DFT results

* Pb$_{2}$Ti$_{2}$P$_{3}$F$_{3}$ (Pmmm): SevenNet-0 (machine-learned potential) bulk modulus K 89 GPa
* InGaAsP (Pmn2$_{1}$): PET-OMat-S (machine-learned potential) bulk modulus K 60 GPa
* Co2PdNi (Cmmm): EAM (force field) bulk modulus K 167 GPa
* Ge$_{5}$C$_{3}$ (P$\bar{4}$3m): LDA bulk modulus K 147 GPa
* Zn$_{3}$Al$_{2}$Ge$_{3}$N$_{8}$ (Pm): MACE-MPA-0 (machine-learned potential) bulk modulus K 98 GPa
* In4AlSb5 (R3m): PET-MAD-S 1.6+D3(BJ) (machine-learned potential) bulk modulus K 46 GPa
* TaNbN$_{2}$ (Imm2): MACE-MPA-0+D3(BJ) (machine-learned potential) bulk modulus K 385 GPa
* Pt (Fm$\bar{3}$m): PBEsol bulk modulus K 291 GPa [experiment: bulk modulus = 273 GPa (300 K, isothermal, fitted with high-temperature data, X-ray diffraction compression)]